At the hybrid DFT (HSE06) level, YAuGeTe3 (Cmcm) shows a calculated Eg of 0.0 eV. According to DFT (r2SCAN), IrPdP (P4/nmm) has a calculated Eg of 0.0 eV. According to hybrid DFT (HSE06), K4PaU3O12 (Im-3m) has a calculated Eg of 3.9 eV. According to hybrid DFT (HSE06), Ag4MnCl6F (F-43m, no. 216) has a calculated Eg of 0.0 eV.